r2SCAN+rVV10 gives Sn2Zn2Sb3As (#5) (at a temperature of 300 K) a 50% thermal conductivity accumulation frequency at 100 nm grain size of 48 cm^-1 and a 90% thermal conductivity accumulation frequency at 100 nm grain size of 100 cm^-1.

r2SCAN+U gives Ni2AgTeO6 (#1) (at a temperature of 600 K) a 50% thermal conductivity accumulation frequency at 100 nm grain size of 68 cm^-1 and a 90% thermal conductivity accumulation frequency at 100 nm grain size of 151 cm^-1.

r2SCAN meta-GGA predicts that MgSi2B12 (#62) (at a temperature of 600 K) has a 50% thermal conductivity accumulation frequency at 100 nm grain size of 180 cm^-1 and a 90% thermal conductivity accumulation frequency at 100 nm grain size of 421 cm^-1.

r2SCAN+U gives CrBaP2O7 (#2) (at a temperature of 600 K) a 50% thermal conductivity accumulation frequency at 100 nm grain size of 63 cm^-1 and a 90% thermal conductivity accumulation frequency at 100 nm grain size of 584 cm^-1.

r2SCAN+rVV10 gives Ga2SrBa2As4 (#12) (at a temperature of 300 K) a 50% thermal conductivity accumulation frequency at 100 nm grain size of 48 cm^-1 and a 90% thermal conductivity accumulation frequency at 100 nm grain size of 105 cm^-1.

r2SCAN+U+rVV10 gives Ni3(PO4)2·8H2O (#12) (at a temperature of 300 K) a 50% thermal conductivity accumulation frequency at 100 nm grain size of 84 cm^-1 and a 90% thermal conductivity accumulation frequency at 100 nm grain size of 172 cm^-1.

r2SCAN+rVV10 gives BiSr4NTe (#107) (at a temperature of 600 K) a 50% thermal conductivity accumulation frequency at 100 nm grain size of 47 cm^-1 and a 90% thermal conductivity accumulation frequency at 100 nm grain size of 348 cm^-1.

r2SCAN meta-GGA predicts that ZnBeS2 (R3m) (at 600 K) has a 50% thermal conductivity accumulation frequency at 100 nm grain size of 102 cm^-1 and a 90% thermal conductivity accumulation frequency at 100 nm grain size of 229 cm^-1.

r2SCAN meta-GGA gives Cr4InMnS8 (#216) (at a temperature of 300 K) a 50% thermal conductivity accumulation frequency at 100 nm grain size of 68 cm^-1 and a 90% thermal conductivity accumulation frequency at 100 nm grain size of 183 cm^-1.

r2SCAN meta-GGA gives Li3GdB2O6 (#14) (at a temperature of 300 K) a 50% thermal conductivity accumulation frequency at 100 nm grain size of 58 cm^-1 and a 90% thermal conductivity accumulation frequency at 100 nm grain size of 175 cm^-1.

r2SCAN+U predicts that FeTi4P6O24 (#2) (at a temperature of 600 K) has a 50% thermal conductivity accumulation frequency at 100 nm grain size of 76 cm^-1 and a 90% thermal conductivity accumulation frequency at 100 nm grain size of 409 cm^-1.

r2SCAN meta-GGA gives ZnSb2O4 (P42/mbc) (at 300 K) a 50% thermal conductivity accumulation frequency at 100 nm grain size of 60 cm^-1 and a 90% thermal conductivity accumulation frequency at 100 nm grain size of 333 cm^-1.

r2SCAN meta-GGA gives GdMoO4Cl (C2/m) (at 300 K) a 50% thermal conductivity accumulation frequency at 100 nm grain size of 48 cm^-1 and a 90% thermal conductivity accumulation frequency at 100 nm grain size of 214 cm^-1.

r2SCAN+rVV10 predicts that CdMgSe2 (#115) (at a temperature of 300 K) has a 50% thermal conductivity accumulation frequency at 100 nm grain size of 48 cm^-1 and a 90% thermal conductivity accumulation frequency at 100 nm grain size of 107 cm^-1.

r2SCAN+U predicts that RhCo5O8 (#166) (at a temperature of 300 K) has a 50% thermal conductivity accumulation frequency at 100 nm grain size of 131 cm^-1 and a 90% thermal conductivity accumulation frequency at 100 nm grain size of 303 cm^-1.

r2SCAN meta-GGA predicts that BaGeN2 (#64) (at a temperature of 600 K) has a 50% thermal conductivity accumulation frequency at 100 nm grain size of 70 cm^-1 and a 90% thermal conductivity accumulation frequency at 100 nm grain size of 631 cm^-1.

r2SCAN meta-GGA predicts that ringwoodite (magnesium orthosilicate) (at a temperature of 600 K) has a 50% thermal conductivity accumulation frequency at 100 nm grain size of 194 cm^-1 and a 90% thermal conductivity accumulation frequency at 100 nm grain size of 390 cm^-1.

r2SCAN meta-GGA predicts that AuSbO3 (#12) (at a temperature of 600 K) has a 50% thermal conductivity accumulation frequency at 100 nm grain size of 89 cm^-1 and a 90% thermal conductivity accumulation frequency at 100 nm grain size of 226 cm^-1.

r2SCAN meta-GGA gives ZrCoAs (F-43m) (at 600 K) a 50% thermal conductivity accumulation frequency at 100 nm grain size of 138 cm^-1 and a 90% thermal conductivity accumulation frequency at 100 nm grain size of 210 cm^-1.

r2SCAN meta-GGA gives Hf2Ba3O7 (#139) (at a temperature of 600 K) a 50% thermal conductivity accumulation frequency at 100 nm grain size of 87 cm^-1 and a 90% thermal conductivity accumulation frequency at 100 nm grain size of 332 cm^-1.

r2SCAN meta-GGA predicts that Zn4CdO5 (#119) (at a temperature of 300 K) has a 50% thermal conductivity accumulation frequency at 100 nm grain size of 93 cm^-1 and a 90% thermal conductivity accumulation frequency at 100 nm grain size of 183 cm^-1.

r2SCAN meta-GGA predicts that TaCu3Te2S2 (#35) (at a temperature of 300 K) has a 50% thermal conductivity accumulation frequency at 100 nm grain size of 44 cm^-1 and a 90% thermal conductivity accumulation frequency at 100 nm grain size of 68 cm^-1.

r2SCAN meta-GGA gives bismuth magnesium titanate (Bi2MgTiO6) (#146) (at a temperature of 300 K) a 50% thermal conductivity accumulation frequency at 100 nm grain size of 51 cm^-1 and a 90% thermal conductivity accumulation frequency at 100 nm grain size of 242 cm^-1.

r2SCAN meta-GGA gives CoCe2BaS5 (#140) (at a temperature of 300 K) a 50% thermal conductivity accumulation frequency at 100 nm grain size of 47 cm^-1 and a 90% thermal conductivity accumulation frequency at 100 nm grain size of 150 cm^-1.